{"compound": "NaAuTe", "space_group": "Cmme", "method": "r²SCAN", "electronic contribution to the dielectric constant": 6.74}